Computed values

r2SCAN meta-GGA predicts that V4O9 in Pnma (+0.5% uniaxial strain along [010]) has a distance from oxygen to the furthest atom in its first coordination sphere of 2.012 angstrom and a mean transverse normal strain of -0.311 %.

r2SCAN meta-GGA predicts that La2CuO4 in Cmce (+2% biaxial strain in the (001) plane) has a distance from oxygen to the furthest atom in its first coordination sphere of 2.787 angstrom and an ε_⊥ (normal to the (001) plane) of -2.401 %.

HSE06 hybrid DFT predicts that ferroelectric orthorhombic HfO2 (uniaxially strained by -2.25% along [001]) has a distance from oxygen to the furthest atom in its first coordination sphere of 2.234 angstrom and a mean transverse normal strain of 0.494 %.

r2SCAN meta-GGA gives Sc2TaNbO8 in #30 (at p = 4 GPa) a distance from oxygen to the furthest atom in its first coordination sphere of 2.148 angstrom and a ΔV/V_0 of -1.798 %.

r2SCAN+D3(BJ) predicts that ZrMo2O8 in #12 (uniaxially strained by -0.8% along [001]) has a distance from oxygen to the furthest atom in its first coordination sphere of 1.795 angstrom and a mean transverse normal strain of 0.062 %.

r2SCAN+D3(BJ) gives RuOCl2 in Immm (at 6 GPa) a distance from oxygen to the furthest atom in its first coordination sphere of 1.810 angstrom and a ΔV/V_0 of -11.48 %.

r2SCAN meta-GGA gives Cs4PtO4 in #12 (under biaxial strain of +3% in the (001) plane) a distance from oxygen to the furthest atom in its first coordination sphere of 1.952 angstrom and an ε_⊥ (normal to the (001) plane) of -1.871 %.

r2SCAN meta-GGA gives Bi3NbO7 in #20 (under biaxial strain of +0.8% in the (010) plane) a distance from oxygen to the furthest atom in its first coordination sphere of 2.468 angstrom and an ε_⊥ (normal to the (010) plane) of -0.698 %.

r2SCAN meta-GGA predicts that karrooite (MgTi2O5) in #63 (under biaxial strain of +0.8% in the (010) plane) has a distance from oxygen to the furthest atom in its first coordination sphere of 2.204 angstrom and an ε_⊥ (normal to the (010) plane) of -0.664 %.

DFT (PBEsol) predicts that La2YCu3O6 in C2/m (-1.5% biaxial strain in the (001) plane) has a distance from oxygen to the furthest atom in its first coordination sphere of 1.802 angstrom and an ε_⊥ (normal to the (001) plane) of 1.948 %.

HSE06 hybrid DFT predicts that CuZn2P2O8 in P-1 (-2.4% biaxial strain in the (100) plane) has a distance from oxygen to the furthest atom in its first coordination sphere of 1.551 angstrom and an ε_⊥ (normal to the (100) plane) of 1.603 %.

HSE06 hybrid DFT gives CdZrO3 in #62 a distance from oxygen to the furthest atom in its first coordination sphere of 2.396 angstrom.

r2SCAN meta-GGA gives La2O3 in Pnma (-0.5% biaxial strain in the (100) plane) a distance from oxygen to the furthest atom in its first coordination sphere of 2.773 angstrom and an ε_⊥ (normal to the (100) plane) of 0.442 %.

r2SCAN meta-GGA gives Te2SeSO8 in #8 (uniaxially strained by -0.5% along [010]) a distance from oxygen to the furthest atom in its first coordination sphere of 2.054 angstrom and a mean transverse normal strain of 0.109 %.

r2SCAN meta-GGA predicts that TiSi2O6 in #5 (uniaxially strained by +3.6% along [010]) has a distance from oxygen to the furthest atom in its first coordination sphere of 1.808 angstrom.

r2SCAN meta-GGA predicts that Nb2O5 in #51 has a distance from oxygen to the furthest atom in its first coordination sphere of 2.137 angstrom.

HSE06+D3 predicts that C14H12N2O4 in #2 (under biaxial strain of -0.8% in the (001) plane) has a distance from oxygen to the furthest atom in its first coordination sphere of 1.226 angstrom and an ε_⊥ (normal to the (001) plane) of 1.503 %.

r2SCAN meta-GGA gives Ge2SnSiO8 in Pmmm (-1% uniaxial strain along [001]) a distance from oxygen to the furthest atom in its first coordination sphere of 1.990 angstrom and a mean transverse normal strain of 0.100 %.

HSE06+D3 predicts that C4H9NO4Se in #7 (at p = 2 GPa) has a distance from oxygen to the furthest atom in its first coordination sphere of 1.270 angstrom and a ΔV/V_0 of -9.126 %.

r2SCAN meta-GGA gives NbVO5 in #9 (uniaxially strained by +1% along [010]) a distance from oxygen to the furthest atom in its first coordination sphere of 2.165 angstrom and a mean transverse normal strain of -0.264 %.

r2SCAN meta-GGA gives Y2Si2O7 in P21/m (+0.5% biaxial strain in the (010) plane) a distance from oxygen to the furthest atom in its first coordination sphere of 1.682 angstrom and an ε_⊥ (normal to the (010) plane) of -0.406 %.

HSE06 hybrid DFT predicts that WSe3O12 in #5 (uniaxially strained by +2% along [001]) has a distance from oxygen to the furthest atom in its first coordination sphere of 1.921 angstrom and a mean transverse normal strain of -0.443 %.

HSE06 hybrid DFT predicts that triclinic CaGe2O5 has a distance from oxygen to the furthest atom in its first coordination sphere of 1.952 angstrom.

DFT (PBEsol) predicts that TiWO5 in #26 (uniaxially strained by -0.75% along [100]) has a distance from oxygen to the furthest atom in its first coordination sphere of 1.878 angstrom and a mean transverse normal strain of 0.131 %.